First-principles data

formula & space group & system & method & remark & result \\
\hline
BiIrSb & P-1 & Bi_Sb[0], 36-atom cell & r2SCAN & - & theoretical gap between filled and empty levels 0.110 eV \\
dithallium tritelluride & C2/m & Sb_Te (4-fold site), 1 in 18 & LDA & - & theoretical gap between filled and empty levels 0.000 eV \\
Pb5STe4 & C2/m & Bi substituting for Pb (next to 6 Te), 1 in 15 & LDA & - & theoretical gap between filled and empty levels 0.000 eV \\
SrAl2Te4 & Cccm & neutral Al vacancy, 28-atom cell & revM06 & - & theoretical gap between filled and empty levels 0.000 eV \\
strontium zincate & P3121 & P_O, 1 in 18 & HSE06 & - & theoretical gap between filled and empty levels 1.530 eV; net spin moment of the cell 1 μB; largest spin moment on one atom 0.404 μB \\
Al2Te6Zn3 & R3 & V_Zn[0], 33-atom cell & DD-RSH-CAM & - & theoretical gap between filled and empty levels 1.399 eV \\
ordered Cd0.5Zn0.5S0.75Te0.25 & P3m1 & - & PBEsol & - & theoretical gap between filled and empty levels 0.000 eV \\
BaHfN2 & P4/nmm & Ta substituting for Hf, 1 in 8 & HSE06 & - & theoretical gap between filled and empty levels 0.000 eV \\
ordered Sn0.1875Si0.3125Ge0.5 & P3m1 & - & SOGGA11 & - & theoretical gap between filled and empty levels 0.000 eV \\
pyrochlore calcium pyroniobate & - & C_O (next to 4 Ca), 1 in 28 & HSE06 & - & theoretical gap between filled and empty levels 0.497 eV; net spin moment of the cell 2 μB; largest spin moment on one atom 0.761 μB \\
CuO6PtSr3 & C2/c & Cr_Pt, 1 in 4 & HSE12 & not the ground state & theoretical gap between filled and empty levels 2.918 eV; net spin moment of the cell 6 μB; largest spin moment on one atom 1.786 μB \\
ordered Mg0.25Cd0.5Zn0.25Te & Pmm2 & V_Mg[0], 32-atom cell & DSH & - & theoretical gap between filled and empty levels 0.000 eV \\
ordered Sn0.2Si0.8 & Imm2 & - & r2SCAN+rVV10 & - & theoretical gap between filled and empty levels 0.170 eV \\
chalcopyrite cadmium tin diarsenide & I-42d & - & SCAN & - & theoretical gap between filled and empty levels 0.000 eV \\
Li2MgO4Ru & P2/m & - & HSE12s & - & theoretical gap between filled and empty levels 2.487 eV; largest spin moment on one atom 1.369 μB \\
ordered GaP0.375As0.5Sb0.125 & Pm & Se_As (site 2 of 4), 1 in 8 & LDA & - & theoretical gap between filled and empty levels 0.000 eV \\
La2CN3Cl & Cmmm & Se substituting for Cl, 1 in 4 & LDA & - & theoretical gap between filled and empty levels 0.000 eV \\
ClI2Zr & Amm2 & I_Cl[0], 32-atom cell & r2SCANh & - & theoretical gap between filled and empty levels 0.847 eV \\
ordered In0.875Ga0.125As & Cm & Cd_In (site 4 of 5), 14.3% Cd & PBEsol+D3(BJ) & - & theoretical gap between filled and empty levels 0.000 eV \\
AgAs2In3Te2 & P-4m2 & Tl_In (next to 2 As and 2 Te), 1 in 12 & PBEsol & - & theoretical gap between filled and empty levels 0.000 eV \\
Zn2Si2As3Sb & C2 & Ge substituting for Sb, 1 in 4 & DSH & - & theoretical gap between filled and empty levels 0.000 eV \\
rock-salt stannous selenide & - & Ca_Sn, 1 in 16 & r2SCAN & - & theoretical gap between filled and empty levels 0.000 eV \\
HgCrF6 & R-3 & neutral Ar interstitial, 32-atom cell & B1WC & - & theoretical gap between filled and empty levels 2.143 eV; net spin moment of the cell 8 μB; largest spin moment on one atom 1.916 μB \\
CoSi63 & R3 & - & mBEEF & - & theoretical gap between filled and empty levels 0.000 eV \\
CsH6AsC2Se2 & C2/c & Ge_As, 1 in 4 & GW (G0W0@r2SCAN) & - & theoretical gap between filled and empty levels 2.825 eV \\
MnMoVW & F-43m & - & HSE06 & - & theoretical gap between filled and empty levels 0.045 eV \\
As7Ga6In & R3m & V_Ga[0] (site 1 of 6), 42-atom cell & PBEsol & doubtful: it relaxed to a cell whose proportions differ from the given one's by over 8% & theoretical gap between filled and empty levels 0.000 eV \\
F6GeHg & R-3 & O_F, 1 in 24 & PBEsol & - & theoretical gap between filled and empty levels 0.417 eV \\
ordered Hg0.5Zn0.5C2N2S2 & P1 & C_N[0], 28-atom cell & mTASK & - & theoretical gap between filled and empty levels 1.179 eV \\
Pd12PtSn3 & P4/mmm & Cu_Pd (site 2 of 5), 1 in 24 & r2SCAN & - & theoretical gap between filled and empty levels 0.000 eV \\
BiFe2NaO6 & R3 & V_Bi[0], 40-atom cell & HSE06 & - & theoretical gap between filled and empty levels 0.000 eV; net spin moment of the cell 29 μB; largest spin moment on one atom 3.569 μB \\
CaH6LuNa & P-6 & V_H[0] (10-fold site), 27-atom cell & r2SCAN50 & - & theoretical gap between filled and empty levels 3.648 eV; net spin moment of the cell 1 μB; largest spin moment on one atom 0.054 μB \\